## H2(ads) → 2 H(ads) on Rh(111) with 11.9 preadsorbed F atoms per nm², supercell area of 1.01 nm²
rev-vdW-DF2 results
remark: this method missed its lab check on clean surfaces' barriers; the saddle has no imaginary mode on a rigid slab; the saddle is mainly another motion than the bond's breaking
activation barrier from the adsorbed reactant: 0.72 eV
reverse activation barrier from the separately adsorbed products: 0.08 eV
energy of the transition state relative to the gas-phase reactant: 0.39 eV
energy of the transition state less that on the clean surface, both relative to the gas: 0.84 eV